compound & system & method & remark & number of contacts per unit area between film Zr and electrode Ni atoms [per nm²] & minimum d(Zr–Ni) across the interface (film Zr, electrode Ni) [Å] & mean contact distance d(Zr_film–Ni_electrode) [Å] & number of contacts per unit area between film Zr and electrode Al atoms [per nm²] & minimum d(Zr–Al) across the interface (film Zr, electrode Al) [Å] & mean contact distance d(Zr_film–Al_electrode) [Å] \\
\hline
shorted MIM structure with nickel-terminated NiAl(001) plates and a (001)-oriented P4mm PbZr$_{0.5}$Ti$_{0.5}$O$_{3}$ insulator & 16 cation planes thick, ending in (Zr,Ti)O2 below and PbO above, ordered alloy, CsCl-type NiAl strained to fit the film, abrupt single-domain model, polarized away from the top interface, at the interface that the polarization points toward & r2SCAN+rVV10 & not checked against measurements & 12.6 & 2.67 & 2.69 & 3.1 & 3.08 & 3.08 \\